Calculated properties

Compound  Symmetry  Case  Theory  Height of occupied surface states above the valence-band maximum (VBM) [eV]  Scalar surface stress ½ Tr f (positive if tensile) [N/m]
K₃Ta₃O₆(BO₃)₂ (101̄0) surface  P6̄2m  terminated by half a layer of O over K  r²SCAN  1.55  2.5